Calculated properties

Task: estimate the r²SCAN result for gadolinium gold aluminum germanide (GdAuAl<sub>4</sub>Ge<sub>2</sub>) (space group R-3m, no. 166).
Answer: ΔE<sub>f</sub> -0.51 eV/atom

Task: estimate the r²SCAN result for gold tantalum sulfide (AuTaS<sub>3</sub>) (space group Cmcm, no. 63).
Answer: ΔE<sub>f</sub> -0.73 eV/atom

Q: What does r²SCAN give for CaAl<sub>2</sub>SiO<sub>6</sub> (space group P2<sub>1</sub>/c, no. 14)?
A: The ΔE<sub>f</sub> is -3.29 eV/atom.
In the lab, CaAl2SiO6 (Ca-Al pyroxene, C2/c) shows a formation enthalpy of -3298.2 kJ/mol (298 K).

Q: What does r²SCAN give for tantalum boride (TaB<sub>4</sub>) (space group C2/m, no. 12) (non-spin-polarized)?
A: The ΔE<sub>f</sub> is -0.34 eV/atom.